We ran RPBE on r²SCAN geometries on Sn migration by the vacancy mechanism in MoC [P-6m2] (on C's site, paired with a vacancy of C) (remark: not checked against measurements; an upper bound; activation energies built on it missed their lab check) and found that its in-plane migration barrier, (001) plane is 2.69 eV, its upper bound on the barrier to 3D long-range migration, E_m is 4.42 eV and its highest transition-state energy among the impurity hops, referenced to the ground-state impurity–vacancy complex is 2.63 eV.

We ran ωB97X-D3(BJ) on the reactant complex of the gas-phase abstraction Ir(Me-amd)(CO)2 + OH → Ir(CH3NC(CH3)NCH2)(CO)2 + H2O (doublet; Me-amd: N,N'-dimethylacetamidinate) and found that its C-H bond length (bond that breaks during the reaction) is 1.10 Å, its MBO(C–H) for the bond broken during the reaction is 0.95, its O-H bond distance (bond that forms during the reaction) is 2.92 Å and its O-H Mayer bond order (bond formed by the reaction) is 0.00.